DFT results

rev-vdW-DF2 gives breakdown of CF3C(O)2CHC(CF3)O already adsorbed on copper (111) into CHC(CF3)O* and CF3C(O)O* (remark: not checked against measurements) a reaction energy with each species adsorbed separately of -0.40 eV.